Calculated properties

| crystal | symmetry | system | method | remark | result |
|---|---|---|---|---|---|
| monoclinic ZrTi$_2$PtSi$_4$ | #6 | Ge incorporated on the Si sublattice ($\mathrm{Ge_{Si}}$) (site 1 of 4), substituted fraction x = 1/16 | revTPSS | - | DOS within ~0.4 eV of E$_F$ 0.582 states/eV per atom |
| 1T-titanium disulfide | - | neutral Ti interstitial ($\mathrm{Ti_{i}}$), supercell size: 27 atoms | optB88-vdW | - | DOS within ~0.4 eV of E$_F$ 0.453 states/eV per atom |
| AlB2-type TiB2 | P6/mmm | Sc substituting for Ti, 1 in 8 | DFT (PBEsol) | - | DOS within ~0.4 eV of E$_F$ 0.128 states/eV per atom |
| orthorhombic ordered AuGa$_{1.75}$Al$_{0.25}$ | #38 | - | DFT (PBEsol) | - | DOS within ~0.4 eV of E$_F$ 0.285 states/eV per atom |
| cubic CuIn$_5$Se$_8$ | #216 | - | r2SCAN+D3(BJ)-ATM | doubtful: the average over energy may be far from the value at the Fermi level itself, and can even change the other way | DOS within ~0.4 eV of E$_F$ 0.270 states/eV per atom |
| trigonal TiVRuC | #164 | Cl incorporated on the C sublattice ($\mathrm{Cl_{C}}$) (next to 6 Ti), substituted fraction x = 1/8 | DFT (PBEsol) | - | DOS within ~0.4 eV of E$_F$ 0.712 states/eV per atom |
| trigonal HfTe$_2$ (hafnium ditelluride) | #164 | - | DFT (LDA) | - | DOS within ~0.4 eV of E$_F$ 0.285 states/eV per atom |
| ZrTi2Ga4 | I4/mmm | neutral Ga vacancy, 28-atom cell | DFT (PBEsol) | - | DOS within ~0.4 eV of E$_F$ 0.752 states/eV per atom |
| Ag3Sb | Pmmn | under +1% of biaxial strain in the (010) plane | DFT (PBE) | - | DOS within ~0.4 eV of E$_F$ 0.263 states/eV per atom |
| orthorhombic Fe$_5$Ni$_3$ | #21 | Zn incorporated on the Fe sublattice ($\mathrm{Zn_{Fe}}$) (site 3 of 4), +2% biaxial strain in the (001) plane (cubic {110}), 20% Zn substitution | DFT (PBEsol) | - | DOS within ~0.4 eV of E$_F$ 0.959 states/eV per atom; DOS spin polarization near E$_F$ -48.02 %; total spin magnetic moment of the cell 11.54 μ_B; maximum atom-resolved spin moment 2.558 μ_B |
| monoclinic Si$_3$CGe$_2$ | #8 | B incorporated on the C sublattice ($\mathrm{B_{C}}$) (site 2 of 2), 25% B doping | DFT (PBEsol) | - | DOS within ~0.4 eV of E$_F$ 0.122 states/eV per atom |
| fcc Ca | Fm-3m | - | DFT (PBE) | - | DOS within ~0.4 eV of E$_F$ 1.194 states/eV per atom |
| hexagonal Hf$_3$CN$_2$ | #182 | - | DFT (PBEsol) | - | DOS within ~0.4 eV of E$_F$ 0.274 states/eV per atom; G$_{Hill}$ 172.2 GPa; VRH-averaged elastic modulus E 426.5 GPa; C$_{11}$ 526.0 GPa; C$_{12}$ 161.8 GPa; C$_{13}$ 118.0 GPa |
| trigonal TaW$_2$MoSe$_8$ | #156 | - | DFT (PBEsol) | - | DOS within ~0.4 eV of E$_F$ 0.202 states/eV per atom |
| cubic Ti$_2$MoAl | #225 | neutral Mo-on-Ti antisite defect ($\mathrm{Mo_{Ti}}$), supercell size: 32 atoms | DFT (PBE) | - | DOS within ~0.4 eV of E$_F$ 0.654 states/eV per atom |
| rhombohedral HfNb$_3$O$_8$ | #166 | - | WC | - | DOS within ~0.4 eV of E$_F$ 0.560 states/eV per atom |
| Ti2P | P-62m | neutral Ti-on-P antisite (site 1 of 2), 27-atom cell | DFT (PBEsol) | - | DOS within ~0.4 eV of E$_F$ 0.846 states/eV per atom |
| trigonal Cu$_3$Zr$_2$Zn | #164 | - | DFT (PBEsol) | - | DOS within ~0.4 eV of E$_F$ 0.645 states/eV per atom; formation energy referenced to the Pm$\bar{3}$m phases of CuZr and CuZn -53.90 meV per atom |
| trigonal Hf$_2$TaC$_3$ | #164 | - | AM05 | - | DOS within ~0.4 eV of E$_F$ 0.229 states/eV per atom |
| AuIn2 | Fm-3m | neutral Au vacancy, 24-atom cell | optB88-vdW | - | DOS within ~0.4 eV of E$_F$ 0.355 states/eV per atom |
| Mo6RhNi | Pm-3 | - | DFT (PBEsol) | - | DOS within ~0.4 eV of E$_F$ 1.154 states/eV per atom |
| Fe$_2$AlB$_2$ MAB phase | - | C incorporated on the B sublattice ($\mathrm{C_{B}}$), 25% C doping | DFT (PBE) | doubtful: the average over energy may be far from the value at the Fermi level itself, and can even change the other way | DOS within ~0.4 eV of E$_F$ 0.433 states/eV per atom |
| trigonal Hf$_3$Ru$_3$BiAs$_2$ | #143 | neutral Hf monovacancy ($\mathrm{V_{Hf}}$), supercell size: 27 atoms | DFT (PBE) | - | DOS within ~0.4 eV of E$_F$ 0.427 states/eV per atom |
| monoclinic PtPdNi$_2$Ge$_4$ | #6 | - | DFT (PBE) | - | DOS within ~0.4 eV of E$_F$ 0.340 states/eV per atom |
| hexagonal NbMoSe$_2$Te$_2$ | #187 | - | DFT (r2SCAN) | doubtful | DOS within ~0.4 eV of E$_F$ 0.476 states/eV per atom |
| trigonal PtSSe | #164 | neutral S interstitial ($\mathrm{S_{i}}$), supercell size: 24 atoms | PBE+D3(BJ) | - | DOS within ~0.4 eV of E$_F$ 0.180 states/eV per atom |
| trigonal WTi$_3$Se$_5$Te$_3$ | #156 | - | rVV10 | - | DOS within ~0.4 eV of E$_F$ 0.564 states/eV per atom |
| tetragonal ordered Cs$_{0.5}$Rb$_{0.5}$AgF$_3$ | #97 | - | DFT (r2SCAN) | - | DOS within ~0.4 eV of E$_F$ 0.258 states/eV per atom; formation energy referenced to the I4/mcm phases of CsAgF$_3$ and RbAgF$_3$ 2.390 meV per atom |
| tetragonal NbZrO$_4$ | #123 | - | DFT (PBEsol) | doubtful | DOS within ~0.4 eV of E$_F$ 0.544 states/eV per atom |
| tetragonal InTe (indium monotelluride) | #139 | P incorporated on the Te sublattice ($\mathrm{P_{Te}}$), doped with 6.25% phosphorus and biaxially strained by +1% in the (001) plane | DFT (PBE) | - | DOS within ~0.4 eV of E$_F$ 0.401 states/eV per atom |
| trigonal Ir$_2$ZnSi$_2$ | #164 | Ge incorporated on the Si sublattice ($\mathrm{Ge_{Si}}$), 25% Ge doping | DFT (LDA) | - | DOS within ~0.4 eV of E$_F$ 0.354 states/eV per atom |
| MnP-type palladium monosilicide | - | neutral Si-on-Pd antisite defect ($\mathrm{Si_{Pd}}$), supercell size: 32 atoms | DFT (r2SCAN) | - | DOS within ~0.4 eV of E$_F$ 0.305 states/eV per atom |